Calculated properties

BaMg2Cu2 [I4/mmm] was studied in HSE06 hybrid DFT, where its bulk elastic modulus equals 35 GPa.
Within r2SCAN+D3(BJ), As₂S₃ [Pmn2₁, #31] (remark: without LO-TO splitting) is found to have an ω_max(Γ) of 395 1/cm.
MAX-phase Nb₂GaC was studied in PET-MAD-S 1.6 (machine-learned potential) (remark: without LO-TO splitting), where its ω_max(Γ) equals 602 1/cm.
MgHfN₂ [R3̄m, #166] (at 10 GPa) was studied in SCAN0, where its average volume per atom equals 10.5 Å³ per atom.
Within TM, Au₃In [Pmmn, #59] (-3% strain applied along the [001] axis) is found to have a DOS within ~0.2 eV of EF of 0.321 states/eV per atom and a uniaxial stress σ (positive in tension) of -2.121 GPa.
V10NiPt [P-1] was studied in MACE-MPA-0 (machine-learned potential), where its formation energy per atom equals -0.15 eV atom⁻¹.
Within HSE06 hybrid DFT, Be2CuGaS4 [I-42m] is found to have a computed lowest direct bandgap of 3.569 eV.
Within DFT (PBEsol), Cd3Hg2SeTe4 [R3m] (-2.4% biaxial strain in the (10-10) plane, other dimensions held) (remark: without LO-TO splitting) is found to have an ω_max(Γ) of 174 1/cm.
Within DFT (PBEsol), HfSnSi₂CGe₃ [Cm, #8] is found to have a lowest Γ-point phonon frequency excluding acoustic modes (imaginary reported as negative) of 56.59 1/cm.
MgLuAlO₄ [Imma, #74] (-1% strain applied along the [010] axis) was studied in DFT-LDA, where its computed band gap equals 3.03 eV.
KCd₂InSe₂S₂ [Fmm2, #42] was studied in DFT-LDA, where its formation energy per atom equals -0.71 eV atom⁻¹.
BaMg₂Pb₃S₆ [C2/m, #12] was studied in r2SCAN meta-GGA (remark: without LO-TO splitting), where its ω_max(Γ) equals 279 1/cm.
Within HSE06 hybrid DFT, NaLiTeO₄ [I4̄, #82] (remark: doubtful: two programs disagree under PBEsol) is found to have a formation energy per atom of -1.37 eV atom⁻¹.
FeSi [Pm-3m] (+2% biaxial strain in the (111) plane, other dimensions held) was studied in r2SCAN meta-GGA, where its lowest Γ-point phonon frequency excluding acoustic modes (imaginary reported as negative) equals 288.2 1/cm.
Within DFT (PBEsol), Li₂MgSnSe₂Te₂ [C2, #5] is found to have a bulk elastic modulus of 30 GPa.
Within r2SCAN meta-GGA, NaZnAsO4 [I-4] (+2% uniaxial strain along [100]) (remark: doubtful: two programs disagree under PBEsol) is found to have a shortest bond length from O to its first coordination sphere of 1.692 Å and a maximum first-shell O–neighbour separation r_max of 1.695 Å.
MoWO₆ [Pma2, #28] was studied in PET-OMAD-S (machine-learned potential) (remark: doubtful: the cell and its end members may not have kept one structure), where its enthalpy of mixing ΔH_mix from the Pbcm end members WO₃ and MoO₃ equals 3.353 meV per atom.
LaTi₂MgC [P4/mmm, #123] was studied in HSE06 hybrid DFT (remark: doubtful: the cells may be in different spin or electronic states, so their differences needn't come from the stated change; without LO-TO splitting), where its ω_max(Γ) equals 530 1/cm.
CaMg₅Se₆ [Cm, #8] was studied in r2SCAN meta-GGA, where its direction-averaged optical dielectric constant equals 4.167 and its static refractive index n(0) averaged over directions equals 2.041.
MoPtAl₂ [P4/mmm, #123] was studied in r2SCAN meta-GGA, where its average volume per atom equals 14.6 Å³ per atom.
Within PET-OMat-S (machine-learned potential), RbK2ScCl6 [R-3] is found to have a bulk elastic modulus of 15 GPa.
Ta₂TiSi₂C₅ [P3m1, #156] was studied in r2SCAN meta-GGA, where its DOS within ~0.2 eV of EF equals 0.280 states/eV per atom.
Pb₅Se₄Te [I4/mmm, #139] was studied in DFT (PBEsol), where its lowest Γ-point phonon frequency excluding acoustic modes (imaginary reported as negative) equals 20.64 1/cm.
Within r2SCAN+D3(BJ)-ATM, CsI₂Cl [R3̄m, #166] is found to have a direction-averaged optical dielectric constant of 4.461 and a static refractive index n(0) averaged over directions of 2.112.
Within r2SCAN meta-GGA, NbMn₄Cd [F4̄3m, #216] (constrained to the NbMn₄In lattice) is found to have a mean NN distance of 2.742 Å and a ⟨dNN⟩ (Cd site, 16-fold coordination) of 3.109 Å.
Within DFT (PBEsol), TiPdPtIn [F4̄3m, #216] is found to have a formation energy per atom of -0.66 eV atom⁻¹.
Within DFT (PBEsol), K₂InI₅ [C2, #5] is found to have a lowest Γ-point phonon frequency excluding acoustic modes (imaginary reported as negative) of 11.59 1/cm, a direction-averaged optical dielectric constant of 3.538 and a static refractive index n(0) averaged over directions of 1.881.
Within WC, Ca₂SrSn₂O₇ [I4/mmm, #139] is found to have a me* of 0.34 mₑ.
In₇P₂As₂Sb₃ [I4̄m2, #119] was studied in DFT (PBEsol), where its Voigt–Reuss–Hill shear modulus equals 24.06 GPa, its modulus of elasticity (Hill average) equals 62.50 GPa, its elastic constant C11 equals 89.17 GPa, its elastic constant C12 equals 25.89 GPa, its elastic constant C13 equals 40.89 GPa and its elastic constant C33 equals 72.10 GPa.
WMoIrAl [Pmmm, #47] was studied in HSE06 hybrid DFT, where its DOS within ~0.2 eV of EF equals 0.313 states/eV per atom.
Within HSE06 hybrid DFT, Pt2CuAl [P4/mmm] is found to have an average volume per atom of 13.8 Å³ per atom.
Within DFT (PBEsol), Sr₂PdPtGe₆ [Amm2, #38] (remark: without LO-TO splitting) is found to have an ω_max(Γ) of 242 1/cm.